[r2SCAN+rVV10] the Wulff shape of antipolar orthorhombic (Pbca) Hf0.5Zr0.5O2, long axis a, with water at a chemical potential of -1.0 eV from a free molecule's energy at 0 K, built from the faces (001), (010), (011), (100), (201), (210), (211) (remark: not checked against measurements): A_(210)/A_tot = 29 %